W (Im-3m, cubic), atomic hydrogen adsorbed on the (110) surface, unreconstructed, with the step along [1-11], on the vicinal (5 4 -1) surface with terraces 11.6 Å wide, one H per 8.2 Å of step by DFT-PBEsol (remark: the same calculation in r2SCAN+rVV10 missed its lab check) => energetic preference for the best step site over the best terrace site (positive for accumulation at steps) 0.18 eV, shift in step-edge energy per unit length for terrace-to-step transfer of hydrogen -22 meV/Å, log₁₀ of the step/terrace Boltzmann population ratio per site at 25 °C (lowest-energy site of each, dilute limit) 3.0, log₁₀ of the step/terrace Boltzmann population ratio per site at 200 °C (lowest-energy site of each, dilute limit) 1.9, log₁₀ of the step/terrace Boltzmann population ratio per site at 400 °C (lowest-energy site of each, dilute limit) 1.3
Co (Fm-3m, cubic), atomic fluorine adsorbed on the (111) surface, unreconstructed, with the B step (close-packed, with a triangular microfacet), on the vicinal (332) surface with terraces 11.3 Å wide, one F per 7.3 Å of step by r2SCAN+rVV10 on rescaled PBEsol geometries (remark: this method missed its lab check) => energetic preference for the best step site over the best terrace site (positive for accumulation at steps) 0.49 eV, shift in step-edge energy per unit length for terrace-to-step transfer of fluorine -66 meV/Å, log₁₀ of the step/terrace Boltzmann population ratio per site at 25 °C (lowest-energy site of each, dilute limit) 8.2, log₁₀ of the step/terrace Boltzmann population ratio per site at 200 °C (lowest-energy site of each, dilute limit) 5.2, log₁₀ of the step/terrace Boltzmann population ratio per site at 400 °C (lowest-energy site of each, dilute limit) 3.6